formula; space group; system; functional; calculated lowest direct bandgap [eV]; experiment
indium monosulfide; R3m; 2D form, 1L nanosheet; HSE06@PBE; 2.717; bulk InS (β, orthorhombic): smallest direct gap 2.58 eV